{"compound": "gas-phase dissociative ionization e⁻ + Zr(OtBu)4 → Zr(OtBu)3 + OtBu⁺ (rearranged) + 2 e⁻", "method": "ωB97M-V//ωB97X-D3(BJ)", "remark": "not checked against measurements", "thermochemical threshold at 0 K [eV]": 10.87}
{"compound": "H⁻ formation from gaseous NiHI by electron-induced ion-pair dissociation, leaving NiI⁺", "method": "ωB97M-V//ωB97X-D3(BJ)", "remark": "not checked against measurements; a ground state's spin is unsure", "thermochemical threshold at 0 K [eV]": 9.95}
{"compound": "gas-phase dissociative ionization e⁻ + InMe2Ph → InMePh⁺ + CH3 + 2 e⁻", "method": "PBE0-D3(BJ)//ωB97X-D3(BJ)", "remark": "not checked against measurements", "thermochemical threshold at 0 K [eV]": 8.39}
{"compound": "gas-phase dissociative ionization e⁻ + W(NtBu)2(NMe2)2 → W(NtBu)2(NMe2) + NMe2⁺ + 2 e⁻", "method": "PBE0-D3(BJ)//ωB97X-D3(BJ)", "remark": "not checked against measurements; a ground state's spin is unsure; the ion is taken intact, though it has a lower isomer", "thermochemical threshold at 0 K [eV]": 12.30}